## Ba3GaN3, (0001) film, about 8 Å thick (on the ordered crystal's own axes), with Sc for the outermost Ga
HSE06 results
calculated VBM–CBM gap: 1.12 eV

## monoclinic W3S4Se2 (space group Cm), atomically thin sheet, 4-layer slab
HSE06+D3(BJ) results
calculated VBM–CBM gap: 0.85 eV

## CaCd2As2 (space group P-3m1)
PBEsol results
calculated VBM–CBM gap: 0.27 eV

## trigonal magnesium silicon nitride (space group P3m1), (11-20) surface plane, 7.8-Å-thick slab
HSE06@PBE results
calculated VBM–CBM gap: 2.98 eV
experiment: bulk MgSiN2 (Pna21): band gap = 5.6 eV (X-ray emission and absorption)

## PTaC2 (space group P3m1), sheet, 2 layers
r2SCAN results
calculated VBM–CBM gap: 0.00 eV

## rhombohedral Mg2In3GaO8 (space group R-3m)
HSE06@PBE results
calculated VBM–CBM gap: 3.32 eV

## trigonal In2NP (space group P3m1)
HSE03 results
calculated VBM–CBM gap: 0.00 eV

## monoclinic hafnium tritelluride (space group P21/m), atomically thin sheet, 1 layer thick
PBEsol results
calculated VBM–CBM gap: 0.00 eV